First-principles data

[HSE06] Ca2AuO2Br in R-3m, -4.5% biaxial strain parallel to (0001): theoretical bandgap = 3.9 eV
[PBEsol+SOC] cubic perovskite CsYbCl3: theoretical bandgap = 0.2 eV